When the Rh(111) surface bearing a layer of atomic O (O at a coverage of 14.2 × 10¹⁸ atoms m⁻²) is calculated with r2SCAN+rVV10 on rescaled rev-vdW-DF2 geometries (remark: the same calculation in rev-vdW-DF2 missed its lab check on pure metals; the slab may have a lower magnetic state), the mean adsorption energy per O atom (O taken from gaseous H2O minus H2, negative if exothermic) is 0.86 eV. When the W(110) surface bearing a layer of atomic O (O at a coverage of 5.3 × 10¹⁸ atoms m⁻²) is calculated with rev-vdW-DF2 (remark: this method missed its lab check on pure metals), the mean adsorption energy per O atom (O taken from gaseous H2O minus H2, negative if exothermic) is -1.88 eV.